The $\mathrm{Cd_{Ag}}$ defect in AgNCO in #148 (8.33% Cd substitution) was studied in HSE06, where its calculated largest energy gap near the Fermi level equals 1.855 eV, its calculated electronic gap between occupied and empty levels equals 1.018 eV, its net μ$_{spin}$ per cell equals 1 μ_B and its largest local spin magnetic moment μ$_{spin}$ equals 0.205 μ_B.